DFT results

Q: What does CCSD(T)//ωB97X-D3(BJ) give for the metathesis reaction Rh(CH2CHCH2)(CO)2 + AlH3 → RhH(CO)2 + AlH2(CH2CHCH2) in the gas phase (remark: not checked against measurements)?
A: The ΔH_rxn at 298 K is 106.0 kJ/mol.

Q: What does PBE0-D3(BJ) give for the gas-phase reaction IrH(CO)4 → Ir(CO)4 + H (remark: not checked against measurements)?
A: The enthalpy of reaction at 298 K is 293.7 kJ/mol and the ΔS at 298 K and 1 bar is 113 J/(mol K).

Task: estimate the ωB97M-V//ωB97X-D3(BJ) result for the vapor-phase abstraction reaction of NbF5 with hydrogen atoms producing NbF4 and HF (remark: this method missed its lab check on transition metals' reaction enthalpies).
Answer: ΔH_rxn at 298 K -55.5 kJ/mol, Gibbs free energy of reaction at 100 °C and 1 bar -75.1 kJ/mol, Gibbs free energy of reaction at 200 °C and 1 bar -80.3 kJ/mol, Gibbs free energy of reaction at 300 °C and 1 bar -85.3 kJ/mol and Gibbs free energy of reaction at 400 °C and 1 bar -90.1 kJ/mol

Q: What does ωB97M(2)//PBE0-D3(BJ) give for the gas-phase reaction SiI3OCH(CH3)2 → CH3CHCH2 + SiI3OH (remark: not checked against measurements)?
A: The enthalpy of reaction at 298 K is 76.2 kJ/mol.

Task: estimate the ωB97M-V//PBE0-D3(BJ) result for the gas-phase reaction Ge(OEt)2 → Ge(OH)(OEt) + C2H4 (remark: not checked against measurements).
Answer: enthalpy of reaction at 298 K 54.4 kJ/mol, Δ_rG (298 K, 1 bar) 7 kJ/mol, Δ_rG (500 K, 1 bar) -27 kJ/mol and Δ_rG (700 K, 1 bar) -62 kJ/mol

Q: What does r2SCAN-D4//PBE0-D3(BJ) give for the gas-phase reaction AlH2F → AlF + H2 (remark: not checked against measurements)?
A: The enthalpy of reaction at 298 K is 72.9 kJ/mol.

Q: What does ωB97M-V//ωB97X-D3(BJ) give for the gas-phase protolysis Rh(acac)(cod) + HCl → Rh(cod)Cl + Hacac (Hacac: acetylacetone (enol), acac: acetylacetonate, cod: 1,5-cyclooctadiene) (remark: this method missed its lab check on transition metals' reaction enthalpies)?
A: The ΔH_rxn at 298 K is 51.9 kJ/mol, the Gibbs free energy of reaction at 100 °C and 1 bar is 30.4 kJ/mol, the Gibbs free energy of reaction at 200 °C and 1 bar is 24.3 kJ/mol, the Gibbs free energy of reaction at 300 °C and 1 bar is 18.4 kJ/mol and the Gibbs free energy of reaction at 400 °C and 1 bar is 12.5 kJ/mol.

Q: What does PW6B95-D3(BJ)//ωB97X-D3(BJ) give for the metathesis reaction WOCl4 + Zn(C2H5)2 → WO(C2H5)Cl3 + Zn(C2H5)Cl in the gas phase (remark: not checked against measurements)?
A: The ΔH_rxn at 298 K is -73.5 kJ/mol.

Q: What does ωB97M-V//ωB97X-D3(BJ) give for RhH(CO)4 + HCl → RhCl(CO)4 + H2 (gas-phase protonolysis) (remark: this method missed its lab check on transition metals' reaction enthalpies)?
A: The ΔH_rxn at 298 K is 6.1 kJ/mol, the Gibbs free energy of reaction at 100 °C and 1 bar is 13.9 kJ/mol, the Gibbs free energy of reaction at 200 °C and 1 bar is 15.9 kJ/mol, the Gibbs free energy of reaction at 300 °C and 1 bar is 17.7 kJ/mol and the Gibbs free energy of reaction at 400 °C and 1 bar is 19.4 kJ/mol.

Q: What does r2SCAN-D4//ωB97X-D3(BJ) give for CoCl2 + N2H4 → Co(NH2NH)Cl + HCl (gas-phase protonolysis) (remark: the same calculation in ωB97M-V missed its lab check on transition metals' reaction enthalpies)?
A: The ΔH_rxn at 298 K is 55.1 kJ/mol.

Q: What does CCSD(T)//PBE0-D3(BJ) give for the gas-phase reaction Ti(NMe2)3(StBu) → Ti(NMe2)3(SH) + Me2C=CH2 (remark: not checked against measurements)?
A: The enthalpy of reaction at 298 K is 67.1 kJ/mol.

Task: estimate the rev-vdW-DF2//PBE0-D3(BJ) result for the gas-phase reaction Zn(N(CH3)2)(C2H5) → Zn(N(CH3)2) + C2H5 (remark: not checked against measurements).
Answer: enthalpy of reaction at 298 K 267.5 kJ/mol

Q: What does ωB97M-V//PBE0-D3(BJ) give for the gas-phase reaction GeCl3(NEt2) → GeCl3(NHEt) + C2H4 (remark: not checked against measurements)?
A: The enthalpy of reaction at 298 K is 75.7 kJ/mol, the Δ_rG (298 K, 1 bar) is 25 kJ/mol, the Δ_rG (500 K, 1 bar) is -10 kJ/mol and the Δ_rG (700 K, 1 bar) is -45 kJ/mol.

Task: estimate the ωB97M-V//ωB97X-D3(BJ) result for the abstraction TiBr4(g) + CH3(g) → TiBr3(g) + CH3Br(g) (remark: this method missed its lab check on transition metals' reaction enthalpies).
Answer: ΔH_rxn at 298 K -21.1 kJ/mol, Gibbs free energy of reaction at 100 °C and 1 bar -30.7 kJ/mol, Gibbs free energy of reaction at 200 °C and 1 bar -33.1 kJ/mol, Gibbs free energy of reaction at 300 °C and 1 bar -35.2 kJ/mol and Gibbs free energy of reaction at 400 °C and 1 bar -37.3 kJ/mol

Task: estimate the r2SCAN-D4//PBE0-D3(BJ) result for the gas-phase reaction Ga(iPr)3 → GaH(iPr)2 + propene (remark: not checked against measurements).
Answer: enthalpy of reaction at 298 K 95.3 kJ/mol

Q: What does PBE0-D3(BJ) give for the gas-phase reaction Ru(hfac)2(CO)2 → Ru(hfac)2(CO) + CO (hfac: hexafluoroacetylacetonate) (remark: the same calculation in ωB97M-V missed its lab check)?
A: The enthalpy of reaction at 298 K is 178.7 kJ/mol and the ΔS at 298 K and 1 bar is 154 J/(mol K).

Q: What does ωB97M-V//PBE0-D3(BJ) give for the gas-phase reaction CH4 → CH3 + H?
A: The enthalpy of reaction at 298 K is 438.7 kJ/mol.

Task: estimate the r2SCAN-D4//PBE0-D3(BJ) result for the gas-phase reaction Zn(NMe2)2 + H2O → Zn(NMe2)(OH) + HNMe2 (remark: not checked against measurements).
Answer: enthalpy of reaction at 298 K -26.7 kJ/mol

Q: What does PBE0-D3(BJ) give for the gas-phase reaction HfF4 + H2O → HfF3(OH) + HF (remark: not checked against measurements)?
A: The enthalpy of reaction at 298 K is 39.8 kJ/mol and the reaction entropy change at 298 K, 1 bar is 16 J/(mol K).

Q: What does PBE0-D3(BJ) give for the gas-phase reaction VCl4 + NH3 → VCl3(NH2) + HCl (remark: not checked against measurements)?
A: The enthalpy of reaction at 298 K is 30.6 kJ/mol and the reaction entropy change at 298 K, 1 bar is 16 J/(mol K).

Task: estimate the rev-vdW-DF2//PBE0-D3(BJ) result for the gas-phase reaction AlH2(EtCp) → AlH2(CH3) + cyclo[C(CH2)CHCHCHCH] (remark: not checked against measurements).
Answer: enthalpy of reaction at 298 K 147.5 kJ/mol

Q: What does r2SCAN-D4//ωB97X-D3(BJ) give for the gas-phase reaction CH3CH2SH + SiH(OSiH3)3 → H2 + Si(OSiH3)3(SCH2CH3) (second reactant: a molecular model of a hydride; surface modeled: silica) (remark: not checked against measurements)?
A: The ΔH_rxn at 298 K is -61.1 kJ/mol.

Task: estimate the ωB97M-V//ωB97X-D3(BJ) result for the gas-phase ligand exchange SiH3N(CH3)2 + AlH3 → SiH4 + AlH2(N(CH3)2) (remark: not checked against measurements).
Answer: ΔH_rxn at 298 K -54.0 kJ/mol, Gibbs free energy of reaction at 100 °C and 1 bar -47.9 kJ/mol, Gibbs free energy of reaction at 200 °C and 1 bar -46.5 kJ/mol, Gibbs free energy of reaction at 300 °C and 1 bar -45.1 kJ/mol and Gibbs free energy of reaction at 400 °C and 1 bar -43.7 kJ/mol

Task: estimate the PBE0-D3(BJ)//ωB97X-D3(BJ) result for the gas-phase protolysis IrCp(CO)2 + CH3OH → Ir(CH3O)(CO)2 + CpH (remark: the same calculation in ωB97M-V missed its lab check on transition metals' reaction enthalpies).
Answer: ΔH_rxn at 298 K 157.2 kJ/mol